First-principles data

When β-quartz beryllium difluoride is calculated with SevenNet-0 (machine-learned potential), the total energy with respect to the P3121 structure is 0.24 meV per atom.